HSE06 + Boltzmann transport with a constant mean free path run on Y4C5 (Pbam), r2SCAN structure, axes c < a < b (remark: the same calculation in r2SCAN missed its lab check) finished: Hall carrier density at 295 K from the absolute value of the average Hall coefficient = 3.67 ×10²² cm⁻³, 295 K Hall mobility per nm of MFP = 0.787 cm2/V·s